First-principles data

r²SCAN+rVV10 gives the ligand transfer O* + BF3 → O-BF2* + F*, which hands F to a top Zr atom (originally bonded to 6 O) on ZrO2(-111) (monoclinic phase, bare surface) (1.33 nm² slab cell) (remark: the saddle covers only a later part of the step) an interatomic F-Zr distance in the activated complex (bond made by the reaction) of 3.78 Å, an interatomic B-O distance in the activated complex (bond made by the reaction) of 1.33 Å, a B-F separation at the saddle point (bond broken in the reaction) of 2.30 Å and a minimum possible magnitude of the TS imaginary frequency of 27 cm^-1.